DFT-r2SCAN run on ScIn4N5 (Pnnm) finished: ΔH_f = -0.44 eV/atom
r2SCAN+rVV10 run on Pt3Se2 (P21/m) finished: ΔH_f = -0.23 eV/atom